Simulation summary

We ran r2SCAN on Ti3Cu2AgAl9 in No. 146 and found that its average volume per atom is 16.9 Å³/atom.
When ordered Cd0.2Hg0.8S0.8Te0.2 in No. 119 is calculated with PBEsol, the calculated VBM–CBM gap is 0.00 eV.
We ran r2SCAN on the point defect V(Mn)^0 in MgMn2Cl6 in No. 12 (supercell of 36 atoms) (remark: not the ground state) and found that its total spin moment m_s of the cell is 33 Bohr magnetons and its largest single-site spin moment (m_max) is 4.551 Bohr magnetons.
We ran HSE06 on a Hf4FeGa(101) slab in No. 124 (film thickness 8.3 Å) and found that its N(E) within ~0.2 eV of E_F is 0.806 states/eV per atom.
When the point defect Ga(Se)^0 (site 3 of 3) in ordered GaSe0.75S0.25 in No. 187 (vs. pure elements, 48 atoms/cell) is calculated with LDA (remark: doubtful: it includes the strain energy of another functional's geometry), the defect formation energy is 3.06 eV.
When the point defect N(C) in rhombohedral Ni3C (1 out of 8) is calculated with r²SCAN+rVV10, the energy of substitution is -0.23 eV.
When the point defect O(i)^0 in TiMo6Al in No. 12 (vs. pure elements, 24 atoms/cell) is calculated with HSE06 (remark: doubtful: it includes the strain energy of another functional's geometry), the defect formation energy is -1.71 eV.
We ran r2SCAN on the point defect V(Y)^0 (12-fold site) in Y3Ru3Ga8 in No. 12 (supercell of 28 atoms) and found that its average outward displacement of the defect's nearest neighbors is -0.059 Å and its maximum change in position of a host atom is 0.205 Å.